Simulation summary

Compound  Symmetry  Case  Theory  Remark  Relaxed ΔW_sep per Se atom (bulk-to-surface E_seg, negative if embrittling) [eV]  Change in relaxed work of separation ΔW_sep/W_sep,0 relative to the pure crystal [%]
Mo  Im-3m  cleavage through a sheet of Se on Mo sites in the (100) plane, 2.52 Se per nm² or 1 per 4 primitive cells of the plane, neutral cell, cut between atomic planes 1.58 Å apart  r2SCAN+rVV10 on r2SCAN geometries  the same calculation in r2SCAN missed its lab check; r2SCAN probably overstates the clean faces' magnetism  -3.25  -17.5